compound, case, theory, remark, result
"Mo-doped Zn2SnO4 (P4122), 6.25% Mo_Zn, 1.5×10²¹ cm⁻³", "periodic array of neutral dopants, site beside 6 O, at the undoped r2SCAN lattice, no spin-orbit coupling", LAK on r2SCAN geometries, not checked against measurements, magnetic moment per dopant 3.02 μB; magnetic moment on Mo 2.53 μB; magnetic moment on Mo's neighbors 0.14 μB
nitrogen-doped 2H-MoTe2 (P63/mmc) at a doping level of 5.4×10²⁰ atoms/cm³ (2.08% Te-site substitution), "bulk layered crystal, periodic array of neutral dopants, at the undoped r2SCAN+rVV10 lattice, no spin-orbit coupling", TASK on r2SCAN+rVV10 geometries, not checked against measurements; its carriers are neither clearly free nor bound, magnetic moment per dopant 0.78 μB; magnetic moment on N 0.11 μB; magnetic moment on N's neighbors -0.04 μB
"In2O3:Re (Ia-3, [Re] = 9.5×10²⁰ cm⁻³, 3.12% of In sites)", "periodic array of neutral dopants, site beside 6 O, at the undoped r2SCAN lattice, site symmetry -3, no spin-orbit coupling", r²SCAN, not checked against measurements, magnetic moment per dopant 3 μB; magnetic moment on Re 2.37 μB; magnetic moment on Re's neighbors 0.16 μB
4H-SiC (space group P6₃mc) in which Mg replaces 2.78% of the Si atoms (1.3×10²¹ cm⁻³), "periodic array of neutral dopants, site beside 4 C (quasi-cubic), at the undoped r2SCAN lattice, site symmetry 3m, no spin-orbit coupling", LAK on r2SCAN geometries, "not checked against measurements; another form is close in energy, and other methods may prefer it", magnetic moment per dopant 2 μB; magnetic moment on Mg 0.06 μB; magnetic moment on Mg's neighbors 0.74 μB